Simulation summary

According to HSE12s, the point defect Si_{Ti}^0 in tetragonal PdSi2Ti2 (space group P4/mbm) (30-atom supercell) has a density of states within about 0.4 eV of the Fermi energy of 0.407 states/eV per atom. According to HSE06, a neutral Pt vacancy (site 2 of 3) in IrPt3Ge4 (space group Pm) (32-atom cell) has a density of states within about 0.4 eV of the Fermi energy of 0.208 states/eV per atom. According to r2SCAN+D3(BJ)-ATM, a neutral Cu vacancy in PtCu (space group I41/amd) (32-atom cell) has a density of states within about 0.4 eV of the Fermi energy of 0.838 states/eV per atom. According to r2SCAN, the point defect Ca_{Y} in tetragonal CuPY (space group I41md) (1 out of 10) has a density of states within about 0.4 eV of the Fermi energy of 0.372 states/eV per atom.